Simulation summary

With r²SCAN, we obtain for a largely disordered AlCu electrode on a-ZrO$_2$, interfacial oxygen 4.5 nm⁻² (remark: a learned potential made the glass) a work function of the metal surface exposed by separating the interface of 5.029 eV. With r²SCAN, we obtain for crystalline Hf3Ti on amorphous ZrO2 (remark: a learned potential made the glass) a work function of the metal surface exposed by separating the interface of 3.964 eV and a rigid work of separation of 4.863 J m⁻². Calculations on a crystalline HfTiC$_2$ electrode on a-ZrO$_2$, interfacial oxygen 2 nm⁻² with r²SCAN (remark: a learned potential made the glass) yield a work function of the metal surface exposed by separating the interface of 4.758 eV and a rigid work of separation of 4.562 J m⁻². Calculations on a largely disordered Zr$_3$Ni electrode on a-ZrO$_2$, interfacial oxygen 7 nm⁻² with r²SCAN (remark: a learned potential made the glass) yield a work function of the metal surface exposed by separating the interface of 3.468 eV. Calculations on a crystalline HfWN$_2$ electrode on a-ZrO$_2$, interfacial oxygen 7 nm⁻² with r²SCAN (remark: a learned potential made the glass) yield a work function of the metal surface exposed by separating the interface of 5.428 eV. With r²SCAN, we obtain for a beryllium electrode on a-HfSiO$_4$ (remark: a learned potential made the glass) a work function of the metal surface exposed by separating the interface of 4.255 eV and a rigid work of separation of 1.970 J m⁻². With r²SCAN, we obtain for a largely disordered LaTa electrode on a-Al$_2$O$_3$, interfacial oxygen 2 nm⁻² (remark: a learned potential made the glass) a work function of the metal surface exposed by separating the interface of 2.710 eV and a rigid work of separation of 3.852 J m⁻². Calculations on a Ru$_3$La electrode on a-Al$_2$O$_3$ with r²SCAN (remark: a learned potential made the glass) yield a work function of the metal surface exposed by separating the interface of 2.535 eV and a rigid work of separation of 2.053 J m⁻². Calculations on a crystalline CdZr electrode on a-HfO$_2$ with r²SCAN (remark: a learned potential made the glass) yield a work function of the metal surface exposed by separating the interface of 3.517 eV and a rigid work of separation of 2.719 J m⁻². Calculations on a largely disordered NiTa electrode on a-Al$_2$O$_3$, interfacial oxygen 7 nm⁻² with r²SCAN (remark: a learned potential made the glass) yield a work function of the metal surface exposed by separating the interface of 4.545 eV. Calculations on a crystalline ReZr electrode on a-ZrO$_2$, interfacial oxygen 2 nm⁻² with r²SCAN (remark: a learned potential made the glass) yield a work function of the metal surface exposed by separating the interface of 3.733 eV and a rigid work of separation of 4.449 J m⁻². Calculations on a crystalline tantalum electrode on a-HfO$_2$, interfacial oxygen 2 nm⁻² with r²SCAN (remark: a learned potential made the glass) yield a work function of the metal surface exposed by separating the interface of 4.749 eV and a rigid work of separation of 2.916 J m⁻². With r²SCAN, we obtain for an IrZn electrode on a-HfSiO$_4$ (remark: a learned potential made the glass) a work function of the metal surface exposed by separating the interface of 4.089 eV and a rigid work of separation of 0.868 J m⁻². With r²SCAN, we obtain for crystalline Ru3Zr on amorphous ZrO2 with 7 O/nm² between them (remark: a learned potential made the glass) a work function of the metal surface exposed by separating the interface of 4.386 eV and a rigid work of separation of 3.243 J m⁻². Calculations on a Zn$_3$Ta electrode on a-HfO$_2$ with r²SCAN (remark: a learned potential made the glass) yield a work function of the metal surface exposed by separating the interface of 4.060 eV and a rigid work of separation of 1.204 J m⁻². With r²SCAN, we obtain for BiMn on amorphous ZrO2 (remark: a learned potential made the glass) a work function of the metal surface exposed by separating the interface of 4.029 eV and a rigid work of separation of 0.312 J m⁻². Calculations on a V$_3$Ta electrode on a-ZrO$_2$ with r²SCAN (remark: a learned potential made the glass) yield a work function of the metal surface exposed by separating the interface of 3.969 eV and a rigid work of separation of 3.800 J m⁻². Calculations on a HfMo electrode on a-ZrO$_2$ with r²SCAN (remark: a learned potential made the glass) yield a work function of the metal surface exposed by separating the interface of 3.646 eV and a rigid work of separation of 3.779 J m⁻². Calculations on a crystalline Ti$_3$W electrode on a-HfSiO$_4$, interfacial oxygen 2 nm⁻² with r²SCAN (remark: a learned potential made the glass) yield a work function of the metal surface exposed by separating the interface of 4.152 eV and a rigid work of separation of 2.544 J m⁻². Calculations on a Sr$_3$Ta electrode on a-HfO$_2$ with r²SCAN (remark: a learned potential made the glass) yield a work function of the metal surface exposed by separating the interface of 2.642 eV. Calculations on a crystalline W$_3$Mo electrode on a-ZrO$_2$, interfacial oxygen 4.5 nm⁻² with r²SCAN (remark: a learned potential made the glass) yield a work function of the metal surface exposed by separating the interface of 5.100 eV and a rigid work of separation of 2.157 J m⁻². Calculations on a largely disordered IrPb electrode on a-Al$_2$O$_3$ with r²SCAN (remark: a learned potential made the glass) yield a work function of the metal surface exposed by separating the interface of 3.925 eV and a rigid work of separation of 0.529 J m⁻². With r²SCAN, we obtain for a crystalline Mo$_3$ZrN$_4$ electrode on a-ZrO$_2$, interfacial oxygen 4.5 nm⁻² (remark: a learned potential made the glass) a work function of the metal surface exposed by separating the interface of 5.795 eV. Calculations on a largely disordered Al$_3$Pt electrode on a-Al$_2$O$_3$, interfacial oxygen 2 nm⁻² with r²SCAN (remark: a learned potential made the glass) yield a work function of the metal surface exposed by separating the interface of 4.324 eV and a rigid work of separation of 2.399 J m⁻². With r²SCAN, we obtain for a cobalt monoantimonide electrode on a-ZrO$_2$ (remark: a learned potential made the glass) a work function of the metal surface exposed by separating the interface of 4.475 eV and a rigid work of separation of 0.179 J m⁻². Calculations on a Ca$_3$Sb electrode on a-ZrO$_2$ with r²SCAN (remark: a learned potential made the glass) yield a work function of the metal surface exposed by separating the interface of 2.968 eV. Calculations on an iron palladium electrode on a-ZrO$_2$ with r²SCAN (remark: a learned potential made the glass) yield a work function of the metal surface exposed by separating the interface of 4.618 eV and a rigid work of separation of 1.174 J m⁻². With r²SCAN, we obtain for a crystalline HfTiN$_2$ electrode on a-Al$_2$O$_3$, interfacial oxygen 2 nm⁻² (remark: a learned potential made the glass) a work function of the metal surface exposed by separating the interface of 4.831 eV and a rigid work of separation of 3.266 J m⁻². With r²SCAN, we obtain for largely disordered HfIr on amorphous Al2O3 with 7 O/nm² between them (remark: a learned potential made the glass) a work function of the metal surface exposed by separating the interface of 4.535 eV. With r²SCAN, we obtain for a largely disordered Al$_3$Ca electrode on a-HfO$_2$ (remark: a learned potential made the glass) a work function of the metal surface exposed by separating the interface of 3.087 eV and a rigid work of separation of 2.300 J m⁻². Calculations on a crystalline Ta$_3$HfC$_4$ electrode on a-ZrO$_2$, interfacial oxygen 7 nm⁻² with r²SCAN (remark: a learned potential made the glass) yield a work function of the metal surface exposed by separating the interface of 5.562 eV. Calculations on a crystalline HfZrN$_2$ electrode on a-HfO$_2$, interfacial oxygen 4.5 nm⁻² with r²SCAN (remark: a learned potential made the glass) yield a work function of the metal surface exposed by separating the interface of 5.083 eV.